Calculated properties

1. beta-Ga2O3 (C2/m, #12), W substitutional on Ga, charge +2, spin 1/2, on the Ga site with 6 O at a mean 2.00 Å, about Cs symmetry, nucleus: O with 2 Ga at 1.89 to 2.04 Å and 1 W at 1.93 Å, 1.93 Å from the atom with the most spin, mean of 2 alike: r2SCAN on HSE06 geometries (remark: the sign means little, as η is near 1) ¹⁷O CQ 2.25 MHz
2. monoclinic HfO2 (P2_1/c, #14), Ti substitutional on Hf, charge -2, spin 1, about C1 symmetry, nucleus: O with 3 Hf at 2.09 to 2.18 Å and 1 Ti at 2.29 Å, 2.29 Å from the atom with the most spin: r2SCAN on HSE06 geometries ¹⁷O CQ -0.68 MHz, Voronoi atomic spin population ρ 0.029 electrons
3. anatase TiO2 (I4_1/amd, #141), Ti vacancy defect, charge -1, spin 1/2, about Cs symmetry, nucleus: O with 1 O at 1.31 Å and 1 Ti at 2.04 Å, part of the defect and with the most spin: HSE06 (remark: this charge is never the stable one; the state is in doubt; the sign means little, as η is near 1) ¹⁷O CQ 13.4 MHz, ηQ 0.99
4. monoclinic ZrO2 (P21/c), As on Zr's site, charge -2, spin 1/2, about C1 symmetry, nucleus: O with 3 Zr at 2.05 to 2.16 Å, 2.42 Å from the atom with the most spin: PBEsol on HSE06 geometries (remark: this charge is never the stable one; the sign means little, as η is near 1) ¹⁷O CQ 0.50 MHz
5. α-quartz SiO2 (P3221), As on Si's site next to P on Si's site, charge +1, spin 1/2, about C1 symmetry, nucleus: O with 1 Si at 1.65 Å and 1 As at 1.78 Å, 1.78 Å from the atom with the most spin: r2SCAN on HSE06 geometries (remark: this charge is never the stable one) ¹⁷O CQ -6.21 MHz, Voronoi atomic spin population ρ 0.235 electrons
6. HfZrO4 (Pc), Ga on Hf's site, polar orthorhombic phase, Hf and Zr in alternate (001) planes, charge +1, spin 1, about C1 symmetry, nucleus: O with 1 Hf at 2.05 Å and 2 Zr at 2.05 to 2.17 Å, 2.77 Å from the atom with the most spin: r2SCAN on HSE06 geometries (remark: a lower, rearranged state exists) ¹⁷O CQ -1.68 MHz, Voronoi atomic spin population ρ 0.044 electrons
7. alpha-Al2O3, C substitutional on O, charge -1, spin 1/2, about C2 symmetry, nucleus: O with 4 Al at 1.80 to 2.09 Å, 2.64 Å from the atom with the most spin, mean of 2 alike: DD-PBE0 on HSE06 geometries (remark: the sign means little, as η is near 1) ¹⁷O CQ -1.97 MHz
8. α-quartz GeO2 (P3_121, #152), N substitutional on O, charge 0, spin 1/2, about C1 symmetry, nucleus: O with 2 Ge at 1.74 to 1.75 Å, 2.89 Å from the atom with the most spin: r2SCAN on HSE06 geometries ¹⁷O CQ -7.23 MHz, Voronoi atomic spin population ρ 0.025 electrons
9. ZnO, Cr substitutional on Zn, charge +2, spin 1, about C3v symmetry, nucleus: O with 1 Cr at 1.78 Å and 3 Zn at 2.11 to 2.13 Å, 1.78 Å from the atom with the most spin, mean of 3 alike: r2SCAN on HSE06 geometries ¹⁷O CQ -2.03 MHz, Voronoi atomic spin population ρ 0.025 electrons
10. hafnon (HfSiO4), Si vacancy defect, charge -1, spin 1/2, about C1 symmetry, nucleus: O with 2 Hf at 1.95 to 1.96 Å, 2.49 Å from the atom with the most spin: PBEsol on HSE06 geometries (remark: the sign means little, as η is near 1) ¹⁷O CQ -0.52 MHz
11. c-In2O3, Zn-vacancy pair (Zn(In)–Vac(In)), charge -1, spin 1/2, on the In site with 6 O at a mean 2.18 Å and the In site with 6 O at a mean 2.19 Å, about C1 symmetry, nucleus: O with 1 Zn at 2.13 Å and 3 In at 2.17 to 2.20 Å, 2.88 Å from the atom with the most spin: DD-PBE0 on HSE06 geometries (remark: the sign means little, as η is near 1) ¹⁷O CQ 0.82 MHz
12. InGaZnO4 (P2/m, #10), oxygen–zinc divacancy (Vac(O)–Vac(Zn)), Ga and Zn ordered in rows, charge +1, spin 1/2, on the O site with 2 Ga and 2 Zn at a mean 1.99 Å, about C1 symmetry, nucleus: O with 1 Zn at 2.03 Å and 3 In at 2.13 to 2.17 Å, 2.73 Å from the atom with the most spin: r2SCAN on HSE06 geometries ¹⁷O CQ -1.00 MHz, Voronoi atomic spin population ρ 0.070 electrons
13. Si2N2O (Cmc2_1, #36), Fe substitutional on Si, charge -2, spin 2, about C1 symmetry, nucleus: O with 1 Si at 1.56 Å and 1 Fe at 1.88 Å, 1.88 Å from the atom with the most spin: r2SCAN on HSE06 geometries ¹⁷O CQ -2.16 MHz, Voronoi atomic spin population ρ 0.110 electrons